| Crystal | Symmetry | Case | Functional | Result |
|---|---|---|---|---|
| Pb₄MgSe₃Te₂ | #8 | +1.5% [100]/[010] shear strain | DFT-PBE | effective mass of electrons 0.20 m_0 |
| umangite (Cu₃Se₂) | - | (001) plane strained biaxially by +2%, remaining dimensions unchanged | DFT-r2SCAN | average distance from each atom to its closest neighbor 2.468 Å; min. Cu–1NN distance 2.446 Å; maximum first-shell bond length around copper 2.689 Å |